Calculated properties

[RPBE+D4] diffusion of the interstitial N in bulk C54 TiSi2 (remark: the same calculation in r2SCAN missed its lab check): diffusion barrier = 0.90 eV